Computed values

zircon-type hafnium silicate, aluminum–phosphorus complex (Al<sub>Si</sub>–P<sub>Si</sub>), charge state -1, total spin 1/2, approximate point group C1 by PBEsol on HSE06 geometries (remark: this charge is never the stable one) -> summed spin population Σρ(Al) 0.00 electrons, summed spin population Σρ(Hf) 0.07 electrons, summed spin population Σρ(O) 0.48 electrons, summed spin population Σρ(P) 0.44 electrons, summed spin population Σρ(Si) 0.01 electrons